transition-state theory on r2SCAN-D4//PBE0-D3(BJ) run on the gas-phase reaction SiMe3(NMe2) + HF → SiMe3F + HNMe2 (remark: not checked against measurements; the barrier from the reactants' complex may be much higher) finished: decadic logarithm of the rate per molecule (s⁻¹) at T = 200 °C with 100 Pa of the co-reactant = 1.4, decadic logarithm of the rate per molecule (s⁻¹) at T = 300 °C with 100 Pa of the co-reactant = 1.5, decadic logarithm of the rate per molecule (s⁻¹) at T = 400 °C with 100 Pa of the co-reactant = 1.5
transition-state theory on r2SCAN-D4//ωB97M-V run on gas-phase reaction Mo(thd)3 + NH3 → Mo(NH2)(thd)2 + Hthd, thd: 2,2,6,6-tetramethyl-3,5-heptanedionato (remark: not checked against measurements; the saddle lies below the separated products; a lower saddle may have been missed; the barrier from the reactants' complex may be much higher) finished: decadic logarithm of the rate per molecule (s⁻¹) at T = 200 °C with 100 Pa of the co-reactant = -17.1, decadic logarithm of the rate per molecule (s⁻¹) at T = 300 °C with 100 Pa of the co-reactant = -14.0, decadic logarithm of the rate per molecule (s⁻¹) at T = 400 °C with 100 Pa of the co-reactant = -11.8